Computed values

[MACE-MPA-0 (machine-learned potential)] Co2Cu5Al (R-3m): shear modulus (Hill average) = 58.33 GPa, Young's modulus (Hill average) = 153.7 GPa, elastic constant C11 = 246.8 GPa, elastic constant C12 = 112.3 GPa, elastic constant C13 = 77.40 GPa, elastic constant C33 = 237.7 GPa
[PET-OMat-S (machine-learned potential)] ScRhGeAl4 (P4/mmm): formation energy = -0.59 eV per atom
[PET-OMat-S (machine-learned potential)] HfTa3Mo4 (P4/mmm) (remark: without LO-TO splitting): highest zone-center phonon = 216 cm⁻¹
[r2SCAN+SOC] NbVBr6 (P-31m), on the lattice of NbVI6: largest spin moment on one atom = 2.528 μB, largest orbital moment on one atom, in size = 0.014 μB
[r²SCAN] Au3AgSn3 (Cm), +1% biaxial strain in the (100) plane (remark: doubtful): longest distance from Sn to its first shell of neighbours = 3.256 Å
[r²SCAN] mitrofanovite Pt3Te4, at 2 GPa: density of states within about 0.2 eV of the Fermi level = 0.304 states/eV per atom
[r²SCAN] SnPb3S2SeTe (I4mm): volume = 29.5 Å³ per atom
[r2SCAN+rVV10] FeNb2S6 (Cm), +1.6% uniaxial strain along [010] (remark: doubtful): electron effective mass = 0.53 electron masses
[PET-OMat-S (machine-learned potential)] Zr5GaCd2 (I4/mcm): volume = 21.7 Å³ per atom
[PET-MAD-S 1.6 (machine-learned potential)] K2CuAuBr6 (I4/mmm): lowest optical phonon at the zone centre (negative if imaginary) = -38.30 cm⁻¹
[r²SCAN] Pb3SSe2 (P-3m1), -0.75% biaxial strain in the (0001) plane: lattice constant a = 4.289 Å, lattice constant c = 10.66 Å, density = 7.936 g/cm³, mean distance to the nearest neighbour = 3.035 Å, shortest distance from S to its first shell of neighbours = 2.998 Å, longest distance from S to its first shell of neighbours = 2.998 Å
[MACE-MPA-0 (machine-learned potential)] FeCo4AgGa2 (P4/mmm): elastic constant C44 = 106.7 GPa, Poisson's ratio (Hill average) = 0.355, longitudinal speed of sound in a polycrystal = 5.162 km/s, transverse speed of sound in a polycrystal = 2.449 km/s, elastic Debye temperature = 352.8 K
[MS1] hcp argon, at 1 GPa: hole mass (harmonic mean over directions) = 2.773 m_e
[PBEsol+SOC] Mn2CoNi3 (Cmmm): density of states within about 0.2 eV of the Fermi level = 1.204 states/eV per atom, largest spin moment on one atom = 2.730 μB, largest orbital moment on one atom, in size = 0.049 μB
[LDA] Mn6SiGeC2 (I-42m), +3% biaxial strain in the (001) plane: magnetic moment = 1.10 μB per atom
[PET-OMat-S (machine-learned potential)] Fe5Co2Ni (I4/mmm), +2% biaxial strain in the (001) plane: energy relative to the unstrained cell = 4.835 meV/atom, mean in-plane stress, positive in tension = 3.486 GPa